Computed values

La5MnOs3O16 in P-1 by r2SCAN+U => field gradient Vzz (Mn) -1.19 ×10²¹ V/m², field gradient's asymmetry (Mn) 0.79, quadrupole coupling size (Mn) 9.53 MHz, highest NQR line (Mn) 2.61 MHz
Ir3 La2 Ru1 Si4 in P-4m2, tetragonal by r2SCAN meta-GGA => states at the Fermi level per eV per atom of its element (La 5d) 0.43, states at the Fermi level per eV per atom of its element (La 4f) 0.063, states at the Fermi level per eV per atom of its element (Ru 4d) 0.38, states at the Fermi level per eV per atom of its element (Ir 5d) 0.18, states at the Fermi level per eV per atom of its element (Si 3p) 0.14